We ran DFT (PBEsol) on the band of the Si-O stretch of OH bonded to Hf and Si (one mode per cell) at the reacting site before the step O-HfCl3* + glycol → O-HfCl2(OCH2CH2OH)* + HCl (earlier: HfCl4 binds at O-H and loses Cl as HCl) on α-cristobalite SiO2(101) with 4.9 single silanols per nm² (1.6 nm² cell) (remark: such values missed their lab check in r2SCAN+rVV10; less sure, as it couples to atoms that were held) and found that its harmonic frequency is 807 cm⁻¹.